{"compound": "D019 WCo3", "system": "(0001) plane strained biaxially by +2.4%, remaining dimensions unchanged", "method": "DFT-HSE06", "theoretical Eg [eV]": 0.00}